Simulation summary

compound & symmetry & case & method & H–La separation averaged over 3 neighbours of the defect's hydrogen atom (70-site supercell, single-k-point sampling) [angstrom] & Al–O separation averaged over 4 neighbours of the defect's aluminum atom (70-site supercell, single-k-point sampling) [angstrom] & total spin moment m_spin [Bohr magnetons] \\
\hline
hexagonal La₂O₃ & P-3m1 & complex formed by Al substituting for La and a H interstitial defect, charge state -1, Cs symmetry & DFT-r2SCAN & 2.533 & 1.793 & 0 \\